DFT results

Within HSE, a sheet of InScSTe2 (-1% biaxial strain in its plane) (remark: doubtful) is found to have an ionization energy of 5.2 eV.